DFT results

Q: What does DFT-r2SCAN give for tetragonal NiIr$_{4}$Ga$_{3}$ [I4/mmm, No. 139]?
A: The mean Ni Bader volume is 9.6 Å^3, the mean Ir Bader volume is 17.5 Å^3 and the mean Ga Bader volume is 9.5 Å^3.

Q: What does r2SCAN+rVV10 give for monoclinic Nb$_{2}$PdS$_{6}$ [C2/m, No. 12]?
A: The ε″ (interband, 3 eV) is 11 and the ε″ (interband, 5 eV) is 12.

Task: estimate the DFT-r2SCAN result for Mg5Pt6Zn [Immm].
Answer: computed band gap E$_{g}$ 0.00 eV

Q: What does DFT-r2SCAN give for hexagonal RbCoH$_{3}$ [P6$_{3}$/mmc, No. 194]?
A: The reflectance trough wavelength is 480 nm and the dip reflectance is 7 %.

Q: What does DFT-HSE06 give for orthorhombic Mg$_{2}$GaSbN$_{4}$ [Pmn2$_{1}$, No. 31]?
A: The computed direct gap E$_{g}$^dir is 2.64 eV, the computed SOC-corrected band gap is 2.64 eV and the computed direct gap E$_{g}$,dir with spin-orbit coupling included is 2.64 eV.

Task: estimate the DFT-r2SCAN result for cubic TiTaMoRu [F$\bar{4}$3m, No. 216].
Answer: electron occupation of the 4d subshell per ruthenium atom 7.3 and occupied Ru 4d band centre relative to E$_{F}$ -2.74 eV

Q: What does DFT-r2SCAN give for tetragonal Pt$_{9}$AuGa$_{2}$ [P4/mmm, No. 123]?
A: The free-carrier plasma frequency is 4.47 eV, the rms band velocity at the Fermi level is 3.52 ×10⁵ m/s, the ρ$_{0λ}$ product is 9.73 ×10⁻¹⁶ Ω m², the minimum plasma frequency is 3.43 eV, the largest intraband plasma frequency is 4.91 eV and the ρ × λ (best axis) is 8.09 ×10⁻¹⁶ Ω m².

Task: estimate the DFT-r2SCAN result for tetragonal V$_{5}$Mo$_{2}$Rh [I4/mmm, No. 139].
Answer: reflectance trough wavelength 460 nm and dip reflectance 55 %